Computed values

rev-vdW-DF2 gives the band of the O-H stretch of weakly hydrogen-bonded OH bonded to Si (one mode per cell) at the reacting site before the step O-HfCl3* + iPrOH → O-HfCl2(OiPr)* + HCl (earlier: HfCl4 binds at O-H and loses Cl as HCl) on low-cristobalite SiO2(101) (single-silanol coverage: 4.9 nm⁻²) (A_cell = 1.6 nm²) (remark: such values missed their lab check in r2SCAN+rVV10) a harmonic wavenumber of 3642 cm-1.